Crystal & Symmetry & Theory & Number of 5f electrons per neptunium atom in filled states & E$_F$-referenced center of mass of the occupied Np 5f partial DOS [eV] & Number of 4p electrons per selenium atom in filled states & E$_F$-referenced center of mass of the occupied Se 4p partial DOS [eV] \\
\hline
Np$_3$TlK$_4$Se$_8$ & R-3m, no. 166 & r2SCAN+rVV10 & 4.0 & -0.90 & 4.7 & -2.43 \\